DFT results

When the junction between In₀.₇₅Al₀.₂₅As₀.₄₃₇₅P₀.₅₆₂₅ and InP, strained to InP (001) is calculated with HSE06 + spin-orbit coupling, the conduction band offset ΔEc (positive if lower in the first layer) is -0.128 eV, the valence band offset ΔEv (positive if lower in the second layer) is 0.0968 eV, the calculated energy gap of the first layer is 1.42 eV and the calculated energy gap of the second layer is 1.38 eV.

When a Fm-3m TiN(100) contact to Ia-3 Sc₂O₃(100) is calculated with r²SCAN+rVV10 with HSE06 band edges (remark: this method failed a lab check: a barrier's change between two metals on one substrate), the Schottky barrier to the conduction band is 2.04 eV and the Schottky barrier to the valence band is 3.65 eV.

We ran r²SCAN+rVV10 on Im-3m Ta(111) on P-1 In₄Sn₃O₁₂(001) and found that its shortest interfacial contact distance is 1.96 Å and its interface dipole Δ is -0.993 eV.

We ran r²SCAN+rVV10 on P-421c Pd4Se(001) on I41/a CaWO4(001) and found that its shortest interfacial contact distance is 2.16 Å and its interface dipole Δ is 0.605 eV.